Calculated properties

Ba4Nb2O12Tc (R3m) / r²SCAN / 2p orbital population per O atom (occupied states): 5.0 / normalized first moment of the occupied O 2p projected density of states about the VBM: -3.46 eV
HT-GePtTi / r²SCAN / 4p orbital population per Ge atom (occupied states): 3.2 / germanium 4p band centre (filled states only, Fermi level at zero): -4.18 eV
BiLiYb (Pnma) / r²SCAN+rVV10 / 5d orbital population per Yb atom (occupied states): 1.6 / 4f orbital population per Yb atom (occupied states): 13.9 / ytterbium 4f band centre (filled states only, Fermi level at zero): -0.26 eV / 6s orbital population per Bi atom (occupied states): 1.5 / bismuth 6s band centre (filled states only, Fermi level at zero): -11.46 eV / 6p orbital population per Bi atom (occupied states): 4.1
Al7HfMn5 (Imm2) / r²SCAN / 5d orbital population per Hf atom (occupied states): 3.1 / hafnium 5d band centre (filled states only, Fermi level at zero): -2.27 eV / 3d orbital population per Mn atom (occupied states): 5.9 / manganese 3d band centre (filled states only, Fermi level at zero): -2.25 eV / 3p orbital population per Al atom (occupied states): 2.3 / aluminum 3p band centre (filled states only, Fermi level at zero): -3.62 eV
EuYb2SbBr3 (P4/mmm) / r²SCAN+rVV10 / 5d orbital population per Eu atom (occupied states): 1.3 / europium 5d band centre (filled states only, Fermi level at zero): -4.31 eV / 4f orbital population per Eu atom (occupied states): 6.9 / europium 4f band centre (filled states only, Fermi level at zero): -0.39 eV / 5d orbital population per Yb atom (occupied states): 1.3 / ytterbium 5d band centre (filled states only, Fermi level at zero): -4.44 eV
Cl6Cs2CuI (I4/mmm) / r²SCAN+rVV10 / 3p orbital population per Cl atom (occupied states): 5.5 / normalized first moment of the occupied Cl 3p projected density of states about the VBM: -2.42 eV
AuIn3Zr12 (P4/mmm) / r²SCAN / 5p orbital population per In atom (occupied states): 2.5 / indium 5p band centre (filled states only, Fermi level at zero): -2.28 eV
CuGaMg2Se4 (I-42m) / r²SCAN / 3d orbital population per Cu atom (occupied states): 9.8 / normalized first moment of the occupied Cu 3d projected density of states about the VBM: -1.05 eV / 4s orbital population per Ga atom (occupied states): 1.0 / normalized first moment of the occupied Ga 4s projected density of states about the VBM: -7.65 eV / 4p orbital population per Ga atom (occupied states): 1.7 / 4p orbital population per Se atom (occupied states): 5.0